{"compound": "La9Ir2Sn3", "space_group": "P-3m1, #164", "method": "PET-OMat-S (machine-learned potential)", "ΔE_f [eV atom⁻¹]": -0.5}
{"compound": "CoNiSn", "space_group": "P-62m, #189", "method": "MACE-MPA-0 (machine-learned potential)", "ΔE_f [eV atom⁻¹]": 0.1}
{"compound": "Sc2S2Se", "space_group": "Immm, #71", "method": "DFT-PBEsol", "ΔE_f [eV atom⁻¹]": -1.9}
{"compound": "CaCoRuGe2", "space_group": "I-4m2", "method": "DFT-r2SCAN", "ΔE_f [eV atom⁻¹]": -0.5}
{"compound": "BaSrHfS4", "space_group": "Cmcm, #63", "method": "DFT-r2SCAN", "ΔE_f [eV atom⁻¹]": -2.2}
{"compound": "CsBe4As3", "space_group": "P4/mmm, #123", "method": "mBEEF", "ΔE_f [eV atom⁻¹]": -0.3}
{"compound": "VMnFeIn", "space_group": "F-43m, #216", "method": "DFT-PBEsol", "remark": "doubtful", "ΔE_f [eV atom⁻¹]": 0.1}
{"compound": "La3Ru2Zn4", "space_group": "C2/m, #12", "method": "DFT-r2SCAN", "ΔE_f [eV atom⁻¹]": -0.3}
{"compound": "Mg2Zn5S5Se2", "space_group": "R3m, #160", "method": "DFT-r2SCAN", "ΔE_f [eV atom⁻¹]": -1.1}
{"compound": "YPd2Zn", "space_group": "R-3m, #166", "method": "PET-OMAD-S (machine-learned potential)", "ΔE_f [eV atom⁻¹]": -0.7}
{"compound": "InGa2BSb4", "space_group": "R3m, #160", "method": "DFT-PBEsol", "ΔE_f [eV atom⁻¹]": 0.2}
{"compound": "Pb4Zn4S7Se", "space_group": "P3m1, #156", "method": "rev-vdW-DF2", "ΔE_f [eV atom⁻¹]": -0.6}
{"compound": "Hf4ZrNi5", "space_group": "P4/mmm, #123", "method": "DFT-PBEsol", "ΔE_f [eV atom⁻¹]": -0.4}
{"compound": "Co2PtAl3", "space_group": "P3m1, #156", "method": "SevenNet-0 (machine-learned potential)", "ΔE_f [eV atom⁻¹]": -0.2}
{"compound": "Ca2YTe3", "space_group": "P-3m1, #164", "method": "MACE-MPA-0 (machine-learned potential)", "ΔE_f [eV atom⁻¹]": -1.6}
{"compound": "LaScPtNiZn4", "space_group": "Amm2, #38", "method": "r2SCAN+rVV10", "ΔE_f [eV atom⁻¹]": -0.5}